First-principles data

- 4H-SiC [P63mc], B on Si's site next to Cl on C's site, 4H polytype, charge +2, Cs symmetry, atom: the defect's B, with 3 C as neighbours: HSE06 at r2SCAN's lattice Einstein wavenumber ν̃_E in the stiffest direction with the remaining atoms held fixed 761 cm⁻¹